Computed values

At the r²SCAN + T-matrix and Boltzmann transport level, a gallium atom occupying an indium lattice site in bixbyite In2O3 (Ia-3, No. 206) (S6-symmetric In site, neutral, 1e20 defects/cm³) (remark: this method missed its lab check) shows a lattice thermal conductivity κL at room temperature for a boundary mean free path of 20 nm of 3.71 W/m·K, a lattice thermal conductivity κL at room temperature for a boundary mean free path of 100 nm of 6.22 W/m·K and a lattice thermal conductivity κL at room temperature for a boundary mean free path of 1000 nm of 10.5 W/m·K.
At the HSE06 + one-dimensional multiphonon theory level, a gallium atom occupying a phosphorus lattice site in InP (net spin 2 μB at charge +2 and 3 μB at charge +1) (remark: one charge is never the lowest (negative U); the same atoms are lower as another defect; the spin is unsure; such values missed their lab check badly, and real capture can be far faster) shows a σp(T = 300 K) for direct multiphonon capture of a hole at a defect of charge +1 of 2.9e-16 cm², a σp(T = 150 K) for direct multiphonon capture of a hole at a defect of charge +1 of 1.4e-17 cm², a σp(T = 450 K) for direct multiphonon capture of a hole at a defect of charge +1 of 8.1e-16 cm², a hole trapping coefficient at room temperature via direct multiphonon emission, trap charge state +1 prior to capture of 4.2e-09 cm³/s and an Ea of the hole-capture cross-section σp(T) around 300 K (initial charge state q = +1) of 0.08 eV.
According to PBEsol + non-self-consistent spin-orbit coupling on rescaled r²SCAN geometries, a free-standing 0.6 nm diameter [110] nanowire of TaAs (I41md) (8 atoms per repeat, as Ta4As4, 300 K, current along the wire) (remark: not checked against measurements; partly reconstructed from the ideal cut) has a ballistic conductance at E − EF = -0.2 eV of 3.01 G₀, a ballistic conductance at E − EF = -0.1 eV of 3.00 G₀, a ballistic conductance at E − EF = +0.1 eV of 2.99 G₀ and a ballistic conductance at E − EF = +0.2 eV of 2.81 G₀.
At the optB88-vdW//rev-vdW-DF2 level, the (131) surface of ZrSi2 (Cmcm) (outer planes as cut: Si2/ZrSi/Si/Zr at depths of 0.0/0.2/2.1/2.2 Å, axes: 3.7 × 14.8 × 3.7 Å) (remark: not checked against measurements) shows a surface energy (at mid-range chemical potentials) of 2.08 J/m^2.